DFT results

Ti₃CaBa₂O₉ (Cmmm), +3.6% shear, axes [001] and [100] | MACE-MPA-0+D3(BJ) (machine-learned potential) | elastic strain energy 5.784 meV atom⁻¹ | stress in shear 4.143 GPa